Calculations on a (010)-oriented surface of AgCu2AuSn2 (No. 63) (18.9 Å thin film) with DFT-r2SCAN yield an electron work function of 4.55 eV.